* CuAgZnSiTe4 (C2): HSE06 (remark: doubtful: it includes the strain energy of another functional's geometry) energy relative to the composition-weighted average of Cu2ZnSiTe4 and Ag2ZnSiTe4 in their I-42m forms 4.138 meV/atom